Within HISS, IrOBr (space group No. 59) is found to have a calculated E_gap of 2.5 eV. CrPd2Cu6 (space group C2/m) was studied in DFT (PBEsol), where its calculated E_gap equals 0.0 eV. Ag4Cd2SnGeS8 (space group Pm) (at 1.5 GPa) was studied in r2SCAN0, where its calculated E_gap equals 2.6 eV. Hf2TeOH2Br2 (space group Pm) was studied in DFT (LDA), where its calculated E_gap equals 1.2 eV.